First-principles data

Sr4MoWCr2O12 (I4/mmm) by HSEsol (remark: not the ground state; doubtful) → net spin moment 0.24 μB per atom
Zr2HfSiO8 (#82), pressurized to 20 GPa by GGA-PBEsol → electron band mass 1.32 m₀
TaSn2ScO6 (#25) by GGA-PBEsol → crystal density 6.837 g cm⁻³, ⟨d_NN⟩ 2.025 Å, length of lattice vector a 3.985 Å, unit cell dimension b 5.787 Å, lattice parameter c 5.891 Å, average first-shell bond length around the Sn site 2.427 Å
CoFeLu2C2 (#47), (100) biaxial strain, ε = +2.4% by GGA-PBEsol (remark: doubtful) → E_strain 17.66 meV atom⁻¹
Pb3ZrSn2O9 (P4mm), on the lattice of Pb3ZrTi2O9 by GGA-PBE → theoretical band gap E_g 1.99 eV
YHf2Zr (Pmm2), +1.2% uniaxial strain along [001] by GGA-PBEsol → length of lattice vector a 3.238 Å, unit cell dimension b 5.114 Å, lattice parameter c 5.734 Å, crystal density 9.393 g cm⁻³, ⟨d_NN⟩ 3.145 Å, shortest Hf–neighbor distance in the first coordination shell 3.113 Å
Mn2Na2PAs (#99), collinear AFM, moments changing sign from one (100) plane to the next by AM05 (remark: doubtful: it includes the strain energy of another functional's geometry) → E − E_FM (FM-initialized reference) -131.7 meV per Mn atom
GaIn2ScO6 (#146) by TPSS → reciprocal of the direction-averaged inverse hole effective mass 2.048 m₀
Ga3CoHo10 (#194) by GGA-PBE → length of lattice vector a 9.447 Å, lattice parameter c 9.370 Å
CrNbW2N4 (#156), (0001) biaxial strain, ε = -2% by r²SCAN → out-of-plane strain normal to (0001) 1.031 %
Zn3CdS2Te2 (#35) by GGA-PBE → electron band mass 0.09 m₀
HfZrTiO6 (P3m1) by SCAN → theoretical band gap E_g 2.24 eV
Re7CrGe14 (#8) by GGA-PBE → atomic volume 15.5 Å3/atom
TiSi2TaC4 (P3m1), +1.6% biaxial strain in the (11-20) plane, other dimensions held by BLYP → DOS within ~0.2 eV of E_F 0.308 states/eV per atom
VBiMnO5 (#2) by PBE+U → net spin moment 0.62 μB per atom
AlGa6Sb7 (#44), pressurized to 1.5 GPa by GGA-PBEsol → atomic volume 27.9 Å3/atom
Si2CGe (#160), +0.75% strain applied along the [11-20] axis by revPBE → DOS within ~0.2 eV of E_F 0.201 states/eV per atom
MnCu3 (#47), (001) biaxial strain, ε = +3% by GGA-PBEsol → length of lattice vector a 2.580 Å, unit cell dimension b 3.786 Å, lattice parameter c 5.018 Å, crystal density 8.319 g cm⁻³, ⟨d_NN⟩ 2.492 Å, shortest Mn–neighbor distance in the first coordination shell 2.509 Å
Cu2Ir2RhCo (#25) by GGA-PBEsol → crystal density 14.78 g cm⁻³, ⟨d_NN⟩ 2.549 Å, length of lattice vector a 2.663 Å, unit cell dimension b 3.649 Å, lattice parameter c 7.785 Å, mean distance between the iridium site and the 12 closest atoms 2.612 Å
NaLiAg2In4S8 (C2), +3% biaxial strain in the (001) plane by HSE06@PBE → theoretical smallest direct gap 2.072 eV
Al3Y2N5 (#139) by GGA-PBE → atomic volume 11.6 Å3/atom
PbSrO2 (#123) by GGA-PBE → atomic volume 17.8 Å3/atom
GaInAsSb (#160), (0001) biaxial strain, ε = +2% by GGA-PBE → atomic volume 31.3 Å3/atom
AlY2InN4 (#156), ε_biax = +1% in the (0001) plane, all other strains zero by HSE06@PBE → theoretical smallest direct gap 1.992 eV